{"compound": "monoclinic Sn₂Ge₅Si", "space_group": "Pm", "system": "ε_[100] = +3%, uniaxial", "method": "PET-OMAD-S (machine-learned potential)", "strain-induced change in total energy [meV/atom]": 5.487, "uniaxial stress σ (positive in tension) [GPa]": 2.305}
{"compound": "Zr3Cu4Pb2", "space_group": "P-62m", "method": "GGA-PBE", "volume per atom [Å^3/atom]": 18.7}
{"compound": "LuNbS₆", "system": "ultrathin sheet, uniaxially strained in-plane by +1.5%, normal to a shortest lattice vector", "method": "r²SCAN", "calculated E_g [eV]": 0.00}
{"compound": "MoO3", "space_group": "Pm-3m", "method": "PET-MAD-S 1.6 (machine-learned potential)", "VRH shear modulus G [GPa]": 109.3, "Young's modulus E in the Hill approximation [GPa]": 279.8, "elastic tensor component C11 [GPa]": 534.1, "elastic tensor component C12 [GPa]": 50.15, "elastic tensor component C44 [GPa]": 60.03, "Poisson's ratio (Voigt–Reuss–Hill average)": 0.280}
{"compound": "tetragonal Fe₆Co₆PtNi", "space_group": "P4mm", "system": "ε_[100] = +1.5%, uniaxial", "method": "EAM (force field)", "volume per atom [Å^3/atom]": 11.5}
{"compound": "HfZr6TiN8", "space_group": "P2/m", "method": "GGA-PBE", "DOS within ~0.4 eV of E_F [states/eV per atom]": 0.333}
{"compound": "orthorhombic HfZrSi₄", "space_group": "Pmma", "method": "GGA-PBE", "cell parameter a [Å]": 3.671, "length of lattice vector b [Å]": 3.692, "lattice parameter c [Å]": 14.69, "theoretical density [g/cm3]": 6.372, "average nearest-neighbour interatomic distance [Å]": 2.578, "shortest Si–X distance (X in the first shell) [Å]": 2.410}
{"compound": "cubic perovskite CsSnBr₃", "method": "PET-OMat-S (machine-learned potential)", "VRH shear modulus G [GPa]": 8.39, "Young's modulus E in the Hill approximation [GPa]": 21.96, "elastic tensor component C11 [GPa]": 43.66, "elastic tensor component C12 [GPa]": 6.95, "elastic tensor component C44 [GPa]": 4.66, "Poisson's ratio (Voigt–Reuss–Hill average)": 0.309}
{"compound": "Hf2SSe2Te", "system": "sheet, +0.8% biaxial strain in its plane", "method": "GGA-PBE", "electron work function [eV]": 4.89}
{"compound": "L12 PtCu₃", "method": "GGA-PBE", "remark": "without LO-TO splitting", "top zone-centre optical mode [1/cm]": 223}
{"compound": "monoclinic Sc₂InAl₂N₅", "space_group": "C2/m", "system": "under biaxial strain of +0.5% in the (010) plane", "method": "GGA-PBEsol", "volume per atom [Å^3/atom]": 10.5}
{"compound": "rhombohedral GaBP₂", "space_group": "R3m", "method": "PET-OMat-S (machine-learned potential)", "K_0 [GPa]": 104}